Simulation summary

## VRhGe [F-43m, #216]
HSE06 results
heat of formation: -0.60 eV/atom

## V2RhC [R-3m, #166]
r2SCAN results
heat of formation: -0.57 eV/atom